Computed values

compound  symmetry  method  spectral reflectance R(λ) at 450 nm [%]  spectral reflectance R(λ) at 550 nm [%]  spectral reflectance R(λ) at 633 nm [%]  spectral reflectance R(λ) at 650 nm [%]
MnNiPtAl  F-43m  r²SCAN  44  42  46  47
BaAl2Si2  Pnma  r²SCAN  55  54  51  50
LaPd2GeSi  I4mm  r²SCAN  37  42  48  51
Ta2CN  P4/mmm  r²SCAN  71  86  87  88
Ta2NiTe5  Cmcm  r2SCAN+rVV10  39  41  40  40
La12GaSi5  Immm  r²SCAN  53  56  57  58
Ti2NbMo2  R-3m  r²SCAN  54  56  58  59
Y2Pd3Au4  C2/m  r²SCAN  46  47  47  47